bare RuAl(110), surface Ru atom (bonded to 6 Al and 4 Ru, and to N and Si of the adsorbate; 0.2 Å above the adsorbate-free surface's top heavy atom; one of 2 alike) beside intact adsorbed SiH2(NMe2)2, coverage 1.00 per nm² by r²SCAN ΔSCF on r²SCAN+rVV10 geometries (remark: its lab check passed, but had no case like this; at best metastable, as a reacted form is lower) -> ruthenium 3d5/2 core-electron binding energy shift (ΔCEBE) from the same level in the substrate 0.36 eV, initial-state contribution to the Ru 3d5/2 core-level shift relative to the substrate peak 0.43 eV, Ru 3d5/2 core-level shift from the substrate line (final-state part only) -0.07 eV